Calculated properties

Sc₃In₂Ga₂N₇ (space group R3m, no. 160) by r²SCAN => hole mass (harmonic mean over directions) 0.567 m_e